Calculated properties

compound; space group; system; theory; remark; result
a single Zr adatom at an A step (with a square microfacet) of Rh(111); -; -; transition-state theory on PBEsol; the same calculation in r2SCAN+rVV10 missed its lab check on barriers; "Γ_hop per path on the terrace at 25 °C 2.4e+07 s⁻¹; Γ_hop per path on the terrace at 100 °C 2.4e+08 s⁻¹; Γ_hop per path on the terrace at 250 °C 3.3e+09 s⁻¹; Γ_hop per path on the terrace at 400 °C 1.4e+10 s⁻¹"
In2O3(111) (bixbyite, clean surface); -; "O atom (bonded to C, and to In of the surface; accepting an H bond from O) of intact adsorbed acetylacetone (enol), coverage 0.56 per nm²"; r2SCAN+rVV10; at best metastable, as a reacted form is lower; "interatomic distance between bonded O and C atoms 1.35 Å; adsorbate–surface O–In bond length 2.20 Å; H···A contact length of the accepted hydrogen bond (D = O) 1.48 Å; height above the topmost non-hydrogen atom of the adsorbate-free surface 0.9 Å"
outward diffusion of B at the Cu(110) surface; -; 1.8 B atoms/nm², from its most stable site 2.15 to 4.3 Å deep to that up to 2.15 Å deep; rev-vdW-DF2; not checked against measurements; "overall electronic energy barrier (w/o ZPVE) 0.42 eV; barrier zero-point correction ΔZPE -0.05 eV; prefactor of the rate constant at 300 °C 1.1e+13 s⁻¹"
RhAl; Pm-3m; Zn on Rh's site, rich limits set by the pure elements or spontaneous vacancies, ignoring other compounds; PBEsol on r2SCAN geometries; not checked against measurements; "Zn impurity formation energy in the Rh-rich limit, referenced to bulk Zn 2.67 eV; Zn impurity formation energy in the Al-rich limit, referenced to bulk Zn 0.73 eV"
O dangling bond (backed by one Si) with added H near the interface of amorphous SiO2 on monolayer MoS2; -; 0.5 Å into the amorphous SiO2 from interface 1; HSE06+D3(BJ); "one site in one model; includes a wider rearrangement of the stack; the defect moves or rebonds away from this site; a lower structure may be missing; this method missed its lab check"; binding energy (positive if bound) relative to interstitial H 5.1 Å into the amorphous SiO2 (Fermi level at the VBM of monolayer MoS2) 1.44 eV
gas-phase dissociative electron attachment e⁻ + MgCp(CF3) → MgCp + CF3⁻; -; -; ωB97M-V//ωB97X-D3(BJ); not checked against measurements; 0 K thermochemical limit for the reaction 1.30 eV
zircon-type ZrSiO4; -; V(O)–F(O), charge +3, atom: F with 2 Zr at 2.11 to 2.22 Å and 2 O at 2.43 to 2.54 Å, part of the defect; PBEsol ΔSCF on r2SCAN geometries; such values missed their lab check, which had only other elements; F 1s XPS chemical shift vs. F on the O site (q = +1) -2.57 eV
indium zinc oxide (amorphous, 1 In per 5 Zn); -; "Zn atom (bonded to 5 O; 3.89 Å from the defect) at an O vacancy holding one H (charge +1; as H on metal; the missing O was bonded to 4 Zn; nearest metals Zn at 1.9 Å, Zn at 2.0 Å, Zn at 2.2 Å, Zn at 2.3 Å and Zn at 2.7 Å)"; r2SCAN; "not checked against measurements; a learned potential made the glass; without the cell's charged background, about 0.2 eV higher per unit of positive charge; with the core hole its sign may differ"; "initial-state Zn 1s binding energy relative to the average for zinc in the defect-free film -0.51 eV; ΔEB(Zn 1s, initial state) with respect to the same site in the defect-free cell 0.07 eV"
indium gallium oxide (amorphous, 1 In per 5 Ga); -; "Ga atom (bonded to 6 O; to 5 O without the defect; 3.93 Å from the defect) at an O vacancy holding one H (charge +1; as H on metal; the missing O was bonded to 4 Ga; nearest metals Ga at 1.9 Å, Ga at 2.2 Å, Ga at 2.3 Å, Ga at 2.5 Å and Ga at 3.3 Å)"; LAK on r2SCAN geometries; "such values missed their lab check; a learned potential made the glass"; C_Q (e²qQ/h) of ⁷¹Ga 19.0 MHz
TaN; P-6m2; Fe migration by the vacancy mechanism, on N's site, paired with a vacancy of N; RPBE on r2SCAN geometries; "not checked against measurements; may not be converged with the cell's size"; solute–vacancy binding energy (positive = attractive) 2.48 eV
amorphous SiO2 with a surface OH concentration of 4.1 per nm²; -; "reaction O-H* + O-Ni(C5H5)* → (O)2Ni* + CpH (later ligand exchange; following O-H* + NiCp2 → O-Ni(C5H5)* + CpH; the grafted Ni is bonded to one O and one OH of the surface), 1.45 nm² cell"; RPBE//r2SCAN+rVV10; "r2SCAN+rVV10 missed its lab check on barriers; a higher saddle may lie on the way; a lower path may exist; one patch of a glass that a learned potential made"; "forward reaction barrier, Ea,fwd 1.36 eV; Eb,rev referenced to the adsorbed products 0.52 eV; max(Ej − Ei) over all states i and later states j of the reaction path, including the desorbed state 1.36 eV"
gallium zinc oxide (amorphous, 1 Ga per 2 Zn); -; "Ga atom (bonded to 4 O; to 5 O without the defect; 2.38 Å from the defect) at an O vacancy (charge 0; the missing O was bonded to 2 Ga and 1 Zn; nearest metals Zn at 1.5 Å, Ga at 1.9 Å, Ga at 2.4 Å, Ga at 2.9 Å and Zn at 3.2 Å)"; r2SCAN; "not checked against measurements; a learned potential made the glass; includes a lasting rearrangement of the glass; with the core hole its sign may differ"; "initial-state Ga 1s binding energy relative to the average for gallium in the defect-free film 0.66 eV; ΔEB(Ga 1s, initial state) with respect to the same site in the defect-free cell 0.55 eV"
F-doped 2H-WS2 (P63/mmc) with 1% of S sites substituted (3.7×10²⁰ cm⁻³); -; bulk layered crystal, periodic array of neutral dopants, at the undoped r2SCAN+rVV10 lattice, a competing form, site symmetry 3m; r2SCAN+rVV10; not checked against measurements; "energy relative to the preferred form with site symmetry m 0.24 eV; mean F nearest-neighbour bond length 2.300 Å; displacement Δr of F relative to the host lattice site 0.18 Å; magnetic moment per impurity atom 1 Bohr magnetons"
BeO (wurtzite), Zn content 25% of cation sites; -; stress-free, one quasi-random Be36Zn12O48 cell, uniform polarization reversal through the layered hexagonal structure; PBEsol; not checked against measurements; "polarisation switching barrier 262.6 meV per formula unit; E_reversed − E_initial (dopants fixed in place) 2.1 meV per formula unit"
gaseous ZrCl4(PMe3); -; name: tetrachloro(trimethylphosphine)zirconium; binary-encounter-Bethe (BEB) theory on G0W0 levels//ωB97X-D3(BJ); not checked against measurements; "electron-impact TICS at 70 eV 31.3 Å²; electron-impact TICS at 100 eV 29.9 Å²; electron-impact TICS at 200 eV 23.1 Å²; electron-impact TICS at 500 eV 13.2 Å²; electron-impact TICS at 1000 eV 7.91 Å²"
(0001)-oriented β-Si3N4 with 6.0 NH2 and 6.0 NH surface species per nm²; -; "band of the wag of CH2 bonded to C and Ru (the lower in wavenumber of 2 such; one mode per cell) at the reacting site after the step Ru(dmbd)(CO)3 → Ru(dmbd)(CO)2* + CO (dmbd = 2,3-dimethylbutadiene), 1.5 nm² cell"; rev-vdW-DF2; "such values missed their lab check in r2SCAN+rVV10; the product may have lower forms"; harmonic frequency ω 874 cm⁻¹
Si-O bond-breaking step in wet etching of Ti silicate by aqueous OH⁻ (cluster model Si(OH)3-OTi(OH)3); -; 3 further explicit waters, etchant at 1 mol/L, associative path; ωB97M-V/SMD//B3LYP-D4; "this method missed its lab check; includes the metal's uptake of water; the metal may hold too few waters; forms with a further bridge, which can be much lower, were left out"; relative Gibbs energy of TS1 (Si-O bond forming and H transfer, 25 °C, separated reactants taken as zero) 3.8 kJ/mol
La at the bcc Mo Σ9 (114)[1-10] symmetric tilt GB; -; one solute atom per 0.84 nm²; PBEsol; only its sign in r2SCAN was checked against measurements; ΔW_sep per solute atom (Rice-Wang), as-cleaved solute site, negative for embrittlement -1.82 eV
O-doped GaP (F-43m, 7.7×10²⁰ cm⁻³, 3.12% of P sites substituted); -; periodic array of neutral dopants, at the undoped r2SCAN lattice, no spin-orbit coupling; r2SCAN; not checked against measurements; "change in VBM energy due to doping, with the host atom cores as reference -0.075 eV; unfolded weight at the valence band edge Ev 94 %; oxygen character of the valence band edge 1.1 %; host-core-aligned shift of the conduction band minimum (CBM) with doping 0.052 eV; fraction of spectral weight preserved at the conduction band edge 93 %; atom-projected weight of O at the conduction band edge EC 0.1 %"
sinoite (Si2N2O); -; Ni(Si), charge -1, spin 3/2, about C1 symmetry, nucleus: Si with 1 O at 1.63 Å and 3 N at 1.69 to 1.73 Å, 3.05 Å from the atom with the most spin; PBEsol on HSE06 geometries; the isotropic part lacks core polarization; "²⁹Si isotropic hf coupling (Axx + Ayy + Azz)/3 -1.36 MHz; b(²⁹Si) (A∥ = a + 2b) -0.42 MHz"
α-Ga2O3 (R-3c) with Ge on 1.56% of the Ga sites (6.5×10²⁰ cm⁻³); -; periodic array of neutral dopants, at the undoped r2SCAN lattice, no spin-orbit coupling; LAK on r2SCAN geometries; not checked against measurements; root-mean-square matrix element for electron scattering by dopants, multiplied by the cell volume, at wavevector transfer 0.59 Å⁻¹ and 1.04 eV from the band edge 70 eV Å³
hydrolysis of SiH2(OH)–GeH3 (a cluster mimicking SiGe) at the Si–Ge bond promoted by NH3(aq); -; 3 further explicit waters, etchant at 1 mol/L, associative path; LC-ωPBE-D3(BJ)/SMD//B3LYP-D4; "this method missed its lab check; the change with temperature is unreliable; ωB97M-V's barriers for Ge and SiGe are far above those from measured etch rates"; log10 of the pseudo-first-order Eyring rate constant per bond in s⁻¹ at 80 °C and 1 mol/L etchant 2.6
amorphous InGaZnO4 of low density (5.53 g/cm³); -; "Zn atom (bonded to 5 O; 3.84 Å from the defect) at two interstitial H from a split H2 (charge 0; as one H on metal and a hydroxyl; the metals nearest to either H are Zn at 1.6 Å, Ga at 2.4 Å, Zn at 2.5 Å, Ga at 2.6 Å and Zn at 2.7 Å)"; HSE06 on r2SCAN geometries; "such values missed their lab check; a learned potential made the glass"; C_Q(⁶⁷Zn) -21.5 MHz
indium zinc oxide (amorphous, 1 In per 3 Zn); -; "O atom (neighbours Zn at 1.86 Å (which has 4 O), Zn at 1.91 Å (5 O), In at 2.04 Å (5 O); H at 2.17 Å; 2.16 Å from the defect) at an O vacancy with one H 2.5 Å away (charge -1; as H on metal; the missing O was bonded to 1 In and 3 Zn; the metals nearest to the vacant site are Zn at 1.5 Å, Zn at 1.7 Å, In at 2.1 Å, Zn at 2.1 Å and Zn at 3.1 Å)"; r2SCAN; "such values missed their lab check; a learned potential made the glass; it may ionize in a larger cell; metals trap two of the electrons, and in HSE06 such forms are almost never as stable as charge +1"; "¹⁷O NMR quadrupolar coupling parameter C_Q 4.52 MHz; EFG tensor asymmetry 0.36"
pristine (001) facet of m-HfO2; -; Si atom (bonded to 4 H, and to O and Hf of the surface) of intact adsorbed SiH4, coverage 0.95 per nm²; r2SCAN on r2SCAN+rVV10 geometries; "the surface is metastable, as it has a lower form; at best metastable, as a reacted form is lower; a bond of the surface opens"; "initial-state Bader charge of Si (no core hole) 2.78 e; Bader charge of Si with the core hole (hole charge included) 2.00 e; increase in the adsorbate's Bader electron population with the core hole (an overestimate of the charge transfer) 0.42"
zinc-blende ZnTe; -; Sb(Zn), net spin 1 μB at charge +2 and 0 μB at charge +1; DD-r2SCAN; such values missed their lab check; PL band width W(0 K) for electron capture by the +2 state 0.14 eV
gallium zinc oxide (amorphous, 1 Ga per 1 Zn); -; "O atom (bonded to 1 Ga and 2 Zn; to 1 Ga and 3 Zn without the defect; 2.36 Å from the defect) at interstitial H (charge +1; as a hydroxyl; nearest metals Ga at 2.4 Å, Zn at 2.6 Å, Ga at 2.7 Å, Zn at 2.9 Å and Ga at 3.1 Å)"; HSE06 on r2SCAN geometries; "such values missed their lab check; a learned potential made the glass"; ¹⁷O NMR quadrupolar coupling parameter C_Q 5.00 MHz
SnSSe (S-Sn-Se from the bottom) on ZrSe2 bilayer as its top layer slides from the AbC AbC into the AbC BcA stacking; -; sites lettered from the bottom, anions in capitals, strained to a common lattice; HSE06-D3(BJ) on r2SCAN+rVV10 geometries; not checked against measurements; "Δ(V_vac,top − V_vac,bottom) -19.0 mV; 2D ferroelectric polarization (half the magnitude of the out-of-plane dipole change per area on switching) 0.084 pC/m"
N on O's site in amorphous Ga-Zn oxide (Ga:Zn = 2:1); -; mean over sites; HSE06; "a learned potential made the glass; not checked against measurements, and a related check on crystals missed"; (+/−) CTL above the VBM 1.65 eV
zinc-blende GaAs; F-43m; O on As's site next to Si on As's site, charge 0, Cs symmetry, atom: the defect's Si, with 4 Ga as neighbours; r2SCAN; -; "on-site IFC along the stiffest principal axis (rest of the lattice fixed) 14.5 eV/Å²; on-site IFC (intermediate axis, other atoms fixed) 13.6 eV/Å²; on-site force constant along the softest direction (all other atoms fixed) 9.87 eV/Å²"
SiGe (F-43m) with a substitutional cadmium concentration of 1.5×10²¹ cm⁻³ (6.25% of the germanium sublattice); -; ordered alloy, periodic array of neutral dopants, at the undoped r2SCAN lattice, no spin-orbit coupling; LAK on r2SCAN geometries; not checked against measurements; no. of itinerant holes per dopant atom 2
h-BN; -; N(B)–Mg(B), at the measured lattice, charge +1, C1 symmetry, atom: the defect's N, with 3 N as neighbours; r2SCAN; -; "Einstein wavenumber ν̃_E in the stiffest direction with the remaining atoms held fixed 1188 cm⁻¹; Einstein wavenumber along the intermediate principal axis (all other atoms fixed) 1018 cm⁻¹; Einstein-oscillator wavenumber ν̃_E for one atom vibrating along its axis of smallest force constant in an otherwise rigid lattice 609 cm⁻¹"